DFT results

## PuGa2 (P6/mmm), +1.5% biaxial strain in the (11-20) plane
mTASK results
density of states N(E) averaged over approximately EF ± 0.2 eV: 0.888 states/eV per atom
mean carrier speed at the Fermi energy: 2.431 10⁵ m/s
spin polarization ratio near the Fermi energy: 62.15 %
max. atomic spin moment ms: 5.649 Bohr magnetons

## tetragonal Pt3Ni (P4/mmm), -0.8% uniaxial strain along [001]
AM05 results
density of states N(E) averaged over approximately EF ± 0.2 eV: 1.596 states/eV per atom
mean carrier speed at the Fermi energy: 3.149 10⁵ m/s
spin polarization ratio near the Fermi energy: -18.59 %
max. atomic spin moment ms: 0.680 Bohr magnetons

## monoclinic C3H3BrN2O3 (P21/m), +0.5% biaxial strain in the (001) plane
r²SCAN+rVV10 results
me*: 4.26 m_e

## tetragonal NaClF (I4/mmm)
DFT-LDA results
me*: 0.87 m_e

## CoPS (P21/c)
PBE0 results
calculated E_gap: 2.0 eV
experiment: CoPS (pyrite-type derivative, tetragonal): band gap 0.4 eV (298 K)

## monoclinic SrCuMnGe2 (C2)
PET-OMat-S (machine-learned potential) results
remark: not the ground state
ΔEf: -0.3 eV atom⁻¹

## monoclinic KAgO2 (C2/m)
r²SCAN results
calculated minimum direct band gap: 1.586 eV

## tetragonal Sc2TeS (P4/mmm)
r²SCAN results
bulk modulus: 80 GPa

## rhombohedral Mg3Hg4Se7 (R3m), R3m order with 43% unlike pairs
B3LYP+SOC results
calculated E_gap: 0.9 eV

## La4PdIrSn8 (Cm)
r²SCAN results
calculated E_gap: 0.0 eV

## monoclinic MnAt2 (C2/m)
rVV10 results
net magnetic moment μ: 0.0 μB/atom

## monoclinic ZrTi2Ta6 (C2/m)
HISS results
calculated E_gap: 0.0 eV